Computed values

Q: What does DFT (PBE) give for ZrSiC2 (Cm) (at a pressure of 1.5 GPa)?
A: The calculated direct band gap is 0.319 eV.

Task: estimate the revPBE+D3(BJ) result for a sheet of GaS (-0.8% uniaxial strain in its plane, at right angles to a shortest lattice vector).
Answer: E_strained − E_unstrained 0.497 meV atom⁻¹ and σ2D (uniaxial, tensile positive) -0.642 N/m